Simulation summary

MgPtPdAl(110) surface (F-43m) (film 17.4 angstroms in thickness) was studied in mBEEF, where its N(E) within ~0.2 eV of EF equals 0.393 states/eV per atom.
Rh5Ni(110) surface (P4/mmm) (film 7.5 angstroms in thickness) was studied in PBEsol, where its N(E) within ~0.2 eV of EF equals 2.041 states/eV per atom.
The (10-10) surface of BaCoO2 (P3121) (6.6 Å film) was studied in PBEsol, where its N(E) within ~0.2 eV of EF equals 0.498 states/eV per atom, its spin polarisation in the vicinity of the Fermi level equals -92.44 % and its highest spin moment of any atom equals 2.222 μ_B.
A (110) film of YScAuAg (t ≈ 10 Å, outermost Ag atoms replaced with Mg) was studied in PBEsol, where its N(E) within ~0.2 eV of EF equals 0.998 states/eV per atom.
The (11-20) surface of Pt2ZnGe2 (P-3m1) (8.6 Å film) was studied in PBEsol, where its N(E) within ~0.2 eV of EF equals 0.301 states/eV per atom.
A (101) film of TaCu5 (approximately 10 Å in thickness, {301}-oriented in the parent tetragonal frame, rhodium in place of the outermost copper) was studied in HSE06, where its N(E) within ~0.2 eV of EF equals 0.453 states/eV per atom.
HfPd2Cu (P4/mmm) was studied in r2SCAN+rVV10+SOC, where its N(E) within ~0.2 eV of EF equals 0.293 states/eV per atom and its average band velocity magnitude at EF equals 6.607 10⁵ m/s.
Within PBEsol, Hf3SiN (Cmcm) is found to have a N(E) within ~0.2 eV of EF of 0.379 states/eV per atom, a Voigt–Reuss–Hill shear modulus of 108.2 GPa, an aggregate Young's modulus Y (VRH) of 272.2 GPa, a Poisson's ratio (Voigt–Reuss–Hill average) of 0.258, an isotropic aggregate VP of 5.182 km s⁻¹ and a polycrystalline shear wave velocity of 2.961 km s⁻¹.
Ti2TaW2Mo4(100) surface (C2/m) (film 19.1 angstroms in thickness) was studied in HSE06, where its N(E) within ~0.2 eV of EF equals 0.632 states/eV per atom.
Within BEEF-vdW, a sheet of VSn2S6 (R-3) (1 layer) is found to have a N(E) within ~0.2 eV of EF of 0.360 states/eV per atom.
Within WC, Hf3Pd5(110) surface (P4/mmm) (film 12.0 angstroms in thickness) is found to have a N(E) within ~0.2 eV of EF of 0.572 states/eV per atom.
The (10-10) surface of Cu5In (P-62m) (7.9 Å film) was studied in HSE06, where its N(E) within ~0.2 eV of EF equals 0.289 states/eV per atom.
Within BEEF-vdW, TiPt2Zn2 (C2/m) is found to have a N(E) within ~0.2 eV of EF of 0.591 states/eV per atom.
Within r2SCAN, the (010) surface of La3FeAu (C2/m) (7.7 Å film) is found to have a N(E) within ~0.2 eV of EF of 0.991 states/eV per atom, a spin polarisation in the vicinity of the Fermi level of -10.63 % and a highest spin moment of any atom of 1.707 μ_B.
LaZnAs2(100) surface (P4/nmm) (film 6.1 angstroms in thickness) was studied in r2SCAN, where its N(E) within ~0.2 eV of EF equals 0.371 states/eV per atom.
Within PBEsol, CaVB4(11-20) surface (P6/mmm) (film 7.6 angstroms in thickness) is found to have a N(E) within ~0.2 eV of EF of 0.332 states/eV per atom.